Simulation summary

Si(001) with an overlayer of SiO2 (model 2), Si atom (bonded to 1 O at 1.61 Å, 1 Cl at 2.26 Å and 2 Si at 2.39 to 2.40 Å; bonded to the added Cl; 1.5 Å into the Si from the interface) at a regular Si-Si bond with added Cl (charge +1; 1.5 Å into the Si from the interface) in a stack / r²SCAN ΔSCF on HSE06 geometries (remark: atoms' shifts narrowly missed their lab check; one small model of the interface; the named bond stays whole, and another breaks; the frozen core made Si's shifts 12% too large in test molecules) / Si 2p chemical shift relative to the same atom in the absence of the defect: 0.72 eV
c-Si, nearest-neighbor B(Si)–V(Si) pair, charge +1, atom: Si with 1 B at 2.04 Å and 3 Si at 2.38 to 2.39 Å, 2.0 Å from the defect / PBEsol ΔSCF on r²SCAN geometries (remark: such values missed their lab check; one k-point can split like atoms by about 0.3 eV; the frozen core may make Si's shifts 10 to 20% too large) / EB(Si 2p) − EB(Si 2p, perfect crystal): 0.20 eV
SiO2 on 4H-SiC(0001) and (000-1), Si atom (bonded to 1 H at 1.46 Å and 3 O at 1.61 to 1.66 Å; 4.6 Å into the amorphous SiO2 from the interface at the Si face (0001) of 4H-SiC) in a stack / r²SCAN ΔSCF on HSE06 geometries (remark: atoms' shifts narrowly missed their lab check; one small model of the interface; the frozen core made Si's shifts 12% too large in test molecules; includes this model's interface dipole) / Si 2p BE shift (reference: mean peak position inside the 4H-SiC): 1.85 eV